Computed values

Ni1 Si1 in Pnma, orthorhombic, Ir diffusing by the vacancy mechanism, substitutional on the Ni site, paired with a Ni vacancy, b < a < c setting
functional: RPBE on r2SCAN geometries
remark: not checked against measurements
solute–vacancy binding energy (positive = attractive): 0.10 eV

initially clean asymmetric-dimer Ge(100)-p(2×2) with Cl added to a coverage of 6.3 × 10¹⁴ atoms/cm², recoil ejection of GeCl from the surface, GeCl group with 3 Ge–Ge bonds to the solid and its Ge at 2.03 Å below the outermost atom, launched as a whole with 6.591 eV along the outward normal, 1.28 nm² surface cell, T = 0 K, single trajectory
functional: r2SCAN molecular dynamics
maximum displacement magnitude among slab atoms when the GeCl has just cleared the surface: 1.20 Å

vacant N site close to the coherent, pseudomorphic Al0.5Ga0.5N/GaN(0001) interface, 1.0 Å into the Al0.5Ga0.5N from interface 1, the Ga face, (0001), of GaN against Al0.5Ga0.5N, total charge +2, reaction: H in the N vacancy → the vacancy + H on a nearby anion
functional: r2SCAN + transition-state theory with a kT/h prefactor
remark: one path at one site in one model; the products have a lower arrangement; not checked against measurements
log10 of the ZPE-corrected reverse rate constant in s⁻¹ at 125 °C: 5.9
log10 of the ZPE-corrected reverse rate constant in s⁻¹ at 400 °C: 9.0

aqueous [Cr(C6H6O7)(H2O)4]⁺, octahedral, quartet, ligand bound by 1 alcohol O and 1 carboxyl O, protonated at carboxyl O ×2; ligand, in any protonation state: citrate
functional: B3LYP-D4/C-PCM with 12 explicit outer waters
mean bond length from Cr to the ligand's alcohol O: 1.901 Å
mean Cr–O_carboxyl distance: 1.964 Å
Cr–water bond distance (avg.): 2.026 Å
number of hydrogen bonds accepted from the solute by outer-shell water molecules: 8
nHB accepted from outer-shell waters: 4